{"compound": "Cl-precovered Ru(0001) (6.9 Cl per nm²) with adsorbed HCl", "system": "supercell area of 1.02 nm²", "method": "rev-vdW-DF2", "remark": "this method missed its lab check on clean surfaces; an adsorbed state may be short-lived", "adsorption energy (negative if bound) [eV]": -0.18}
{"compound": "an isolated pair of neutral Zn and Te atoms", "system": "lowest electronic state found, spin-unrestricted", "method": "scalar-relativistic r²SCAN", "expectation value of S² (0.3 Å apart)": 0.00, "expectation value of S² (0.35 Å apart)": 2.00, "expectation value of S² (0.4 Å apart)": 1.00, "expectation value of S² (0.45 Å apart)": 1.02, "expectation value of S² (0.5 Å apart)": 2.01, "expectation value of S² (0.6 Å apart)": 2.01}
{"compound": "*Mo(C₂H₅)Cl₄ → *Mo(C₂H₄)Cl₄ + *H over Mo(110)", "method": "harmonic transition-state theory on optB88-vdW//rev-vdW-DF2", "remark": "the same calculation in rev-vdW-DF2 missed its lab check on barriers; only an estimate, as no saddle converged; a reactant or product has no intact minimum", "log10 of the backward rate constant in s⁻¹ (300 °C, per site at unit coverages)": 3.0}
{"compound": "OH adlayer on the Al/Ir-terminated IrAl(110) surface", "system": "supercell area of 1.02 nm²", "method": "r²SCAN+rVV10//rev-vdW-DF2", "remark": "not checked against measurements; lies above a mixture of thinner and denser layers in rev-vdW-DF2", "mean formation energy per adsorbate (5.9 per nm², against H2O(g) and H2(g)) [eV]": -0.71, "mean formation energy per adsorbate (7.8 per nm², against H2O(g) and H2(g)) [eV]": -0.74}
{"compound": "SiO₂/Si₀.₇₅Ge₀.₂₅(001) system with the in-plane lattice parameter fixed to that of Si", "system": "O atom (bonded to 2 Si at 1.61 to 1.67 Å with an angle of 137°; 2.8 Å from the defect's centre; 0.7 Å into the amorphous SiO2 from the interface) at interstitial H (charge -1; 3.3 Å into the amorphous SiO2 from the interface) in a stack", "method": "PBEsol ΔSCF on HSE06 geometries", "remark": "atoms' shifts narrowly missed their lab check; one small model of the interface; the alloy is an ordered stand-in; a bond of the stack has broken", "core-level O 1s binding-energy shift (relative to the mean line inside the amorphous SiO2 without the defect) [eV]": -1.53, "initial-state part of the O 1s shift (relative to the mean line inside the amorphous SiO2 without the defect) [eV]": -0.47, "final-state (screening) part of the O 1s shift (relative to the mean line inside the amorphous SiO2 without the defect) [eV]": -1.06}
{"compound": "the reaction Ni(EtCp)2(g) + Al(C2H5)3(g) → NiAl(s) + 2 cyclo[C(CHCH3)CHCHCHCH](g) + 3 C2H4(g) + 5/2 H2(g)", "method": "rev-vdW-DF2", "remark": "this method missed its lab check, putting depositions too far uphill", "electronic reaction energy [eV]": 2.78, "reaction free energy with each gas at 1 bar (200 °C) [eV]": -1.45, "reaction free energy with each gas at 1 bar (300 °C) [eV]": -2.19, "reaction free energy with each gas at 1 bar (400 °C) [eV]": -2.92}
{"compound": "anti-aligned bilayer PtS₂ under interlayer sliding (initial stacking AbC AcB, final stacking AbC BaC)", "system": "under a normal load of 4 GPa, stacking sequence read from the bottom, uppercase = anion", "method": "optB86b-vdW", "remark": "not checked against measurements", "lattice constant (fixed at the lone layer's) [Å]": 3.544, "change in the electrostatic potential step (vacuum above minus below) [mV]": -311.8, "switchable 2D polarization (half the magnitude of the change in the vertical dipole per area) [pC/m]": 1.380, "2D elastic constant C11 of one layer [N/m]": 86.7, "2D elastic constant C12 of one layer [N/m]": 24.2}
{"compound": "surface reaction SiHOC(CH₃)(CHC(CH₃)(O))_ads → acac_ads + SiH_ads on Cu(111)", "system": "acac: acetylacetonate", "method": "RPBE//rev-vdW-DF2", "activation barrier from the adsorbed reactant [eV]": 0.76}